crystal, symmetry, functional, remark, ΔE_mix vs. Pnma SnSCNF and Pnma SnSeCNF [meV atom⁻¹]
monoclinic Sn₄Se₃SC₄N₄F₄, "Pm, no. 6", B3LYP, doubtful: it includes the strain energy of another functional's geometry, 0.005